{"compound": "ZnB2Se4", "space_group": "I-42m", "method": "G0W0 from r2SCAN (with r2SCAN's spin-orbit coupling added)", "minimum vertical band gap from one-shot GW with spin-orbit coupling [eV]": 2.30, "computed minimum direct gap minus fundamental gap from G0W0 with spin-orbit coupling [eV]": 0.00}
{"compound": "Mg2InSbTe2", "space_group": "Pmn2_1", "method": "G0W0 from r2SCAN (with r2SCAN's spin-orbit coupling added)", "minimum vertical band gap from one-shot GW with spin-orbit coupling [eV]": 1.84, "computed minimum direct gap minus fundamental gap from G0W0 with spin-orbit coupling [eV]": 0.00}